Compound & Symmetry & Case & Functional & Result \\
\hline
Mg$_2$Zr$_4$CN & P-3m1 & - & DFT (LDA) & electronic density of states near the Fermi level (within about 0.4 eV) 0.680 states/eV per atom \\
Mg$_2$Sc$_2$Au$_3$Zn & P-4m2 & - & DFT-HSE06 & electronic density of states near the Fermi level (within about 0.4 eV) 0.403 states/eV per atom \\
Y$_2$Pt$_3$ZnGa$_4$ & C222 & point defect $\mathrm{Ni_{Pt}}$ (4-fold site), 1 in 9 & r²SCAN+rVV10 & electronic density of states near the Fermi level (within about 0.4 eV) 0.463 states/eV per atom \\
Mo$_3$Ir & Pm-3n & point defect $\mathrm{Pb_{Ir}}$, 6.25% Pb & OFR2 & electronic density of states near the Fermi level (within about 0.4 eV) 1.095 states/eV per atom \\
ordered In$_{1.5}$Ga$_{1.5}$S$_4$ & Imm2 & point defect $\mathrm{V_{In}}^{0}$ (4-fold site), 28-atom cell & MGGAC & electronic density of states near the Fermi level (within about 0.4 eV) 0.105 states/eV per atom \\
MgMn$_2$Rh$_3$ & P4/mmm & - & r²SCAN-L & electronic density of states near the Fermi level (within about 0.4 eV) 0.809 states/eV per atom; spin polarisation near the Fermi level 60.48 %; maximum spin magnetic moment on a single atom 3.507 μ_B \\
TiAlN$_2$ & I-42d & point defect $\mathrm{Zn_{Al}}$, 1 in 8 & OFR2 & electronic density of states near the Fermi level (within about 0.4 eV) 0.480 states/eV per atom \\
Y$_2$HfZrN$_4$ & P2/m & point defect $\mathrm{Zr_{Hf}}^{0}$, 32-atom cell & r²SCAN+SOC & electronic density of states near the Fermi level (within about 0.4 eV) 0.222 states/eV per atom \\
Ti$_2$CF$_2$ & P-3m1 & - & DFT-r2SCAN & electronic density of states near the Fermi level (within about 0.4 eV) 0.319 states/eV per atom \\
Ca2ZnGa4Al3 & C222 & Sn substituting for Ga (site 2 of 3), 1 in 12 & DFT-PBEsol & electronic density of states near the Fermi level (within about 0.4 eV) 0.237 states/eV per atom \\
Y$_8$ZnAs$_3$Te$_4$ & R-3m & point defect $\mathrm{Al_{As}}$, 1 in 6 & r²SCAN+rVV10 & electronic density of states near the Fermi level (within about 0.4 eV) 0.415 states/eV per atom \\
LiIrGa$_2$ & Fm-3m & - & DFT-r2SCAN & electronic density of states near the Fermi level (within about 0.4 eV) 0.389 states/eV per atom \\